First-principles data

With r2SCAN meta-GGA, we obtain for an O atom (bonded to 2 In and 2 Zn; 3.55 Å from the defect) at interstitial H (charge -1; as H on metal; nearest metals Zn at 1.8 Å, In at 2.0 Å, Zn at 2.1 Å, Ga at 3.1 Å and Ga at 3.4 Å) in melt-quenched amorphous InGaZnO4 (quench rate 3 K/ps) (remark: not checked against measurements; a learned potential made the glass; usually not the lowest form at this charge; includes a lasting rearrangement of the glass; without the cell's charged background, about 0.2 eV higher per unit of positive charge; with the core hole its sign may differ) an initial-state contribution to the O 1s binding energy shift from the average over O atoms in the defect-free film of -0.23 eV and an O 1s binding energy shift without final-state effects, relative to the same atom in the absence of the defect of -0.03 eV.